Computed values

crystal  symmetry  system  method  remark  result
bcc Mo Σ13 (431)[1̄11] symmetric tilt grain boundary containing F  -  solute concentration at the boundary of 1 atom/1.01 nm²  PBEsol  only its sign in r2SCAN was checked against measurements  Rice-Wang embrittlement energy per solute atom, signed negative for embrittlers and positive for cohesion enhancers, solute at its lowest-energy site on either fracture surface -3.63 eV
cubic InSb  F4̄3m, No. 216  shear displacement of 1/2[11̄0] across the (111) slip plane, on the shuffle plane, slip plane compressed equibiaxially by 2%  LDA on r2SCAN geometries  not checked against measurements  γus (normal and lateral relaxation) 504 mJ/m²
alpha-AlF₃  R3̄c, No. 167  carbon substituting for fluorine  r2SCAN with HSE06 band edges  -  ZPL energy for electron capture by the +1 charge state 5.79 eV; Franck-Condon shift dFC for capture of an electron by a center of charge +1 2.64 eV; average phonon energy ⟨ħω⟩ for electron trapping at a defect of charge +1 70 meV; lower bound to the Huang-Rhys S factor for electron capture at a centre in charge state +1 37.9; classical ΔEb for nonradiative electron capture at charge +1 0.94 eV; emission FWHM at 300 K for electron capture in charge state +1 1.08 eV
gaseous Mo(NtBu)(OH)2  -  name: (tert-butylimido)dihydroxomolybdenum  ωB97M-V//ωB97X-D3(BJ)  a ground state's spin is unsure  spin multiplicity of the ground state 1
bare TiN(100) slab  -  reaction BuCHCH2 → C6H11* + H* (by C-H scission, on the surface's metal atoms; BuCHCH2 = 1-hexene), simulation cell cross-section 1.16 nm²  r2SCAN+rVV10  not checked against measurements  final-state energy with products adsorbed, relative to reactants at infinite separation -0.49 eV
anatase TiO2  I41/amd  vacancy of Ti, charge -3, spin 1/2, about C2v symmetry, nucleus: O with 3 Ti at 1.94 to 1.99 Å, 2.66 Å from the atom with the most spin, mean of 4 alike  r2SCAN on HSE06 geometries  this charge is never the stable one  oxygen-17 quadrupole coupling constant (QCC) -1.06 MHz; net spin within the atom's Voronoi cell 0.053 electrons
Y-doped wurtzite Al₀.₈₃Sc₀.₁₇N with Y on 8.33% of cation sites  -  zero external stress, random alloy modelled by one Al₃₆Sc₈Y₄N₄₈ SQS, no domain walls  r2SCAN+rVV10  this method missed its lab check  d33 piezoelectric coefficient 14.2 pm/V; d31 piezoelectric coefficient -5.5 pm/V; d15 piezoelectric coefficient -3.2 pm/V; piezoelectric strain coefficient d33,f of a laterally clamped film, along c 8.66 pm/V
cubic MgO  Fm3̄m, No. 225  phosphorus substituting for oxygen, total spin moment of 1 μB in the +4 charge state and 0 μB in the +3 charge state  HISS  it has rearranged away from the named sites; one charge is never the lowest (negative U); an unsure charge correction; such values missed their lab check  vertical emission energy for radiative electron capture at charge state +4 4.60 eV; vertical absorption energy for exciting an electron from the defect at charge +3 to the conduction band 7.29 eV; vertical emission energy for radiative hole capture at charge state +3 0.52 eV; vertical photoionisation energy for hole release from charge state +4 3.21 eV
cubic BAs  -  antimony substituting for boron, charge-neutral  HSE06 (partly with r2SCAN force constants) + T-matrix  not checked against measurements; rough, as its electronic state depends on the k-points; rough, as an atom is too loosely held to be harmonic; the force constants are rough  ν_res for phonon scattering 1.2 THz
the reaction CHCHCCCH2CHC* + O* → CCHCH2CCCHC* + OH* on Ir(111)  -  -  optB88-vdW//rev-vdW-DF2  the same calculation in rev-vdW-DF2 missed its lab check; a much lower path may exist  transition-state energy relative to the separately adsorbed reactants 1.77 eV
m-HfO₂  -  nitrogen interstitial defect, 0 charge state, S = 1/2, symmetry close to C1  PBEsol on HSE06 geometries  -  net spin magnetization summed over all Hf sites 0.01 electrons; net spin magnetization summed over all N sites 0.64 electrons; net spin magnetization summed over all O sites 0.36 electrons
Si at the Σ13 (320)[001] symmetric tilt grain boundary in fcc Cu  -  one solute atom per 0.69 nm²  r2SCAN  this method missed its lab check  segregation energy at the most stable site, relative to a substitutional site in bulk Cu (negative = favorable segregation) -0.31 eV
second intermediate in the aqueous cleavage of the Si-O bond of Si(OH)3-OB(OH)3⁻ (a cluster model of borosilicate glass) by H3PO4  -  3 further explicit waters, etchant at 1 mol/L, associative path; at this point: adduct  B3LYP-D4/C-PCM  -  r(Si–O_leaving) 1.915 Å
pre-reactive complex in the gas-phase reaction of MoO₂Br₂ with Si(OH)(OSiH₃)₃ to give MoO(OSi(OSiH₃)₃)(OH)Br₂  -  singlet; second reactant: a molecular model of a lone silanol; surface modeled: silica  PBE0-D3(BJ)//ωB97X-D3(BJ)  not checked against measurements  relative enthalpy at 298 K (vs. separated reactants) -38.4 kJ mol⁻¹
diamond (C)  -  vacancy, total spin moment of 3 μB in the -1 charge state and 2 μB in the -2 charge state  HISS  such values missed their lab check  relaxation energy in charge state -1, from the equilibrium geometry of charge state -2 0.10 eV; HR factor, q = -1, starting at the q = -2 geometry 1.3; effective vibrational energy ħΩ of the charge -1 state along the -1/-2 configuration coordinate 81 meV; relaxation energy in charge state -2, from the equilibrium geometry of charge state -1 0.10 eV; HR factor, q = -2, starting at the q = -1 geometry 1.3; effective vibrational energy ħΩ of the charge -2 state along the -1/-2 configuration coordinate 82 meV
gas-phase dissociation Nb(NtBu)(OH)3 → Nb(NtBu)(OH)2 + OH  -  -  r2SCAN-D4//ωB97X-D3(BJ)  not checked against measurements  bond dissociation energy (BDE) at 0 K 5.02 eV
free pair of neutral beryllium and magnesium atoms  -  lowest electronic state found, unrestricted calculation  scalar-relativistic MP2  unlike r2SCAN's  N↑ − N↓ at 2 Å separation 0.00
amorphous InGaZnO₄ cooled from the melt at 3 K/ps  -  H atom (of a hydroxyl; nearest O at 0.963 and 2.81 Å; its O has Ga at 1.98 Å (which has 5 O), Ga at 2.04 Å (5 O), Zn at 2.40 Å (5 O)) at interstitial H (charge -1; as a hydroxyl; nearest metals Ga at 2.6 Å, Ga at 2.6 Å, Zn at 3.1 Å, Zn at 3.1 Å and Zn at 3.2 Å)  LAK on r2SCAN geometries  such values missed their lab check, which had only other elements; a learned potential made the glass; metals trap two of the electrons, and in HSE06 such forms are almost never as stable as charge +1; includes a lasting rearrangement of the glass  NQCC C_Q for ²H 0.312 MHz; EFG tensor asymmetry 0.04
isolated molybdenum adatom on the (110) surface of tantalum subjected to 3% tensile biaxial strain  -  -  transition-state theory on r2SCAN+rVV10  not checked against measurements; the program warned about an electronic state  hopping rate per path in the easiest direction at 25 °C 0.74 s⁻¹; hopping rate per path in the easiest direction at 100 °C 270 s⁻¹; hopping rate per path in the easiest direction at 250 °C 220000 s⁻¹; hopping rate per path in the easiest direction at 400 °C 9.2e+06 s⁻¹
the gas-phase reaction Si(OCH3)3(CH2CH2CH3) + cyclo[OSiH2OSiH2OSiH2] → Si(OCH3)2(CH2CH2CH3)(OSiH2OSiH2OSiH2OCH3)  -  second reactant: a molecular model of a siloxane ring of three Si; surface modeled: silica  ωB97X-D3(BJ)  -  singlet TS entropy with respect to the isolated reactants (step 1 of 2, 298 K, 1 bar) -214.8 J/(mol K); ZPE contribution to ΔH‡ referenced to infinitely separated reactants (singlet channel, step 1 of 2) 8.2 kJ mol⁻¹
monoclinic ZrO₂  -  fluorine–nitrogen complex (F_O–N_O), minimum-energy configuration at every charge state  DD-r2SCAN  the pair may not be bound; its two charges lie on unlike sites or axes; not checked against measurements  transition level ε(3+/0) measured from the VBM 1.99 eV; pressure coefficient of the (+3/0) transition level relative to the valence band maximum -1 meV/GPa; pressure coefficient of EC − ε(+3/0) 3 meV/GPa
interstitial H near the a-Al₂O₃/a-InGa₃Zn₂O₈ interface  -  0.6 Å inside a-Al₂O₃ from interface 1, O coordination number 1 (q = +1) and 2 (q = -1)  HSE06  one site in one model; a metastable level; the H stays a proton, with its electrons on the stack's own atoms; this method missed its lab check  (0/-1) charge transition level above the VBM of amorphous InGa₃Zn₂O₈ 2.01 eV; EC − Et (0/-1, a-InGa₃Zn₂O₈) 0.85 eV; (0/-1) charge transition level above the VBM of amorphous Al₂O₃ 1.74 eV; EC − Et (0/-1, a-Al₂O₃) 3.70 eV
free pair of neutral strontium and xenon atoms  -  lowest electronic state found, unrestricted calculation  scalar-relativistic r2SCAN  -  ⟨S²⟩ at 1.4 Å 2.47; ⟨S²⟩ at 1.5 Å 2.01; ⟨S²⟩ at 1.6 Å 0.00; ⟨S²⟩ at 1.8 Å 0.00; ⟨S²⟩ at 2 Å 0.00; ⟨S²⟩ at 2.2 Å 0.00
gas-phase DEA channel SnCl₂(OH) + e⁻ → SnCl₂ + OH⁻  -  -  B2GP-PLYP-D3(BJ)//ωB97X-D3(BJ)  not checked against measurements  thermochemical threshold at 0 K 0.03 eV
gaseous InMe(NEt2)  -  name: (diethylamido)(methyl)indium  ωB97M-V//ωB97X-D3(BJ)  not checked against measurements  vertical IP 7.05 eV; adiabatic IP 5.66 eV; electron affinity (vertical) 1.09 eV; EA_ad 1.61 eV; vertical detachment energy of the anion 1.91 eV
rutile TiO₂ with 2 Ti replaced by Al and 2 O by Cl in a supercell of 8 formula units  -  minimum-energy configuration among those examined, no residual stress, sp. gr. Cm  r2SCAN+rVV10  not checked against measurements  effective number of neighbours coordinating aluminum 4.8; maximum displacement d_max of Al from its ideal site 0.36 Å; maximum displacement d_max of O from its ideal site 0.29 Å; maximum displacement d_max of Cl from its ideal site 0.09 Å
gaseous ZnEt2(OH2)⁻  -  doublet, in loosely held pieces, anion of: aquadiethylzinc  ωB97X-D3(BJ)  the ion is at best metastable  zero-point vibrational energy 4.076 eV
reaction Ru(C2H5)Cp(CO)2* + O* → Ru(C2H5)Cp(CO)* + CO2* on Ru(0001) precovered with 5.0 O per nm²  -  cell cross-section 1.59 nm^2  harmonic transition-state theory on RPBE//rev-vdW-DF2  the barrier may be too low, as DFT didn't follow the whole path; DFT didn't follow the whole path; may be too fast, as any rise to the separated fragments isn't counted  log10 of the forward rate coefficient in s⁻¹ per surface site at 200 °C, for unit coverages of the reactants -3.6; log10 of the forward rate coefficient in s⁻¹ per surface site at 300 °C, for unit coverages of the reactants -0.8; log10 of the forward rate coefficient in s⁻¹ per surface site at 400 °C, for unit coverages of the reactants 1.1
Ta-site B in amorphous Ta₂N  -  site-averaged  r2SCAN  not checked against measurements; a learned potential made the glass  substitutional defect formation energy (bulk B and bulk Ta reservoirs) 1.22 eV
pristine bixbyite-type In₂O₃(111)  -  Si atom (in C3H9Si; bonded to 3 C, and to O of the surface) of the adsorbed product of the step SiMe3(NMe2) → SiMe3* + NMe2*, adsorption density 0.56 nm⁻²  r2SCAN on r2SCAN+rVV10 geometries  the product may have lower forms  atoms-in-molecules (AIM) charge on Si in the ground state 2.89 e; q_Bader(Si) with the core hole (hole charge included) 2.19 e; core-hole-induced increase in the adsorbate's Bader electron count (overestimates CT) 0.25
bare cubic TaN(100), distorted  -  reaction BuPO3H2 → O2P(OH)Bu* + H* (by O-H scission, on the surface's metal atoms; BuPO3H2 = butylphosphonic acid), simulation cell cross-section 1.54 nm²  RPBE//r2SCAN+rVV10  r2SCAN+rVV10 missed its lab check on barriers; a structure isn't fully relaxed; its electronic state is in doubt; the adsorbed molecule has all but reacted; the ideal slab's distortion is peculiar to this cell  ETS − EIS, with the adsorbed state as initial state (IS) 1.15 eV
Mg(0001) substrate with a pseudomorphic Ta coating  -  -  RPBE  the same calculation in r2SCAN+rVV10 missed its lab check on wetting  differential formation energy per atom of monolayer 1, unstrained bulk metal reference (wetting if negative) 1.92 eV; per-atom energy of added monolayer 2 with the unstrained bulk metal as zero -0.21 eV; per-atom energy of added monolayer 3 with the unstrained bulk metal as zero 0.33 eV; Δγ for the first monolayer, bulk-metal reference 3.40 J/m2; binding energy per atom of the first monolayer relative to free atoms (positive = bound) 5.56 eV; E_buried − E_overlayer per film atom, for the first monolayer under the top substrate layer -0.79 eV